BaPdCuAl (R3m) by PET-OMat-S (machine-learned potential) (remark: without LO-TO splitting) => highest zone-center phonon 280 cm-1
Cl1 K2 Na1 O1 (P4/mbm) by SevenNet-l3i5 (machine-learned potential) => shear modulus (Hill average) 14.40 GPa, Young's modulus (Hill average) 35.40 GPa, elastic constant C11 36.35 GPa, elastic constant C12 17.82 GPa, elastic constant C13 9.45 GPa, elastic constant C33 50.35 GPa
KSiO2H (Cmcm), on the lattice of KCO2H by r²SCAN (remark: without LO-TO splitting) => highest zone-center phonon 2409 cm-1
Ag4 Mg1 Sc1 (F$\bar{4}$3m) by PET-OMat-S (machine-learned potential) => formation energy -0.13 eV/atom